First-principles data

GeSi13 (R3m), -3% uniaxial strain along [1-100], other dimensions held; GGA-PBE; E_strain: 10.64 meV per atom; uniaxial stress (tension positive): -5.586 GPa
B2 lithium auride, +3.6% shear strain between [001] and [110]; PET-OMat-S (machine-learned potential); E_strain: 2.290 meV per atom; shearing stress: 1.341 GPa